Calculated properties

- Cu₈P (I4/mmm): r2SCAN meta-GGA volume 11.6 Å³ per atom
- Mn₂AgAu₈ (C2/m): r2SCAN meta-GGA volume 17.1 Å³ per atom
- LiTl(CO3)2 (R-3): r2SCAN meta-GGA volume 10.3 Å³ per atom
- FeAl₆Si₂ (P-62m): r2SCAN meta-GGA volume 15.2 Å³ per atom
- Y₃GeO₂ (Immm): r2SCAN meta-GGA volume 17.7 Å³ per atom
- BaZnOSe (P3m1): r2SCAN meta-GGA volume 22.9 Å³ per atom
- PbInPuCl₆ (P-31c): r²SCAN+rVV10 volume 32.8 Å³ per atom
- LiLaCe₂N₄ (Cmcm): r2SCAN meta-GGA volume 14.9 Å³ per atom